rhodium platinum tin phosphide (RhPt₄SnP) (P4/mmm, no. 123), (111) facet
functional: DFT-r2SCAN
surface energy: 1.51 J/m2

rubidium aluminum silicide (RbAlSi) (P4/nmm, no. 129), (001) facet
functional: DFT-r2SCAN
surface energy: 0.06 J/m2